tetragonal Be₁₂Ti (+0.75% biaxial strain in the (100) plane) was studied in PBE, where its average DOS within approximately ±0.4 eV of the Fermi level equals 0.222 states/eV per atom and its average in-plane stress (σxx + σyy)/2 (tensile > 0) equals 2.529 GPa. As [Cmce] (at 2 GPa) was studied in LDA, where its average DOS within approximately ±0.4 eV of the Fermi level equals 0.150 states/eV per atom and its maximum zone-centre phonon frequency ω_max of the modelled cell equals 249.1 1/cm. Within PBE, Fe2TeO6 [P42/mnm] (no spin) is found to have an average DOS within approximately ±0.4 eV of the Fermi level of 0.680 states/eV per atom. triclinic Sn₂SiGeSe₈ [P1̄] was studied in r2SCAN+rVV10, where its average DOS within approximately ±0.4 eV of the Fermi level equals 0.211 states/eV per atom.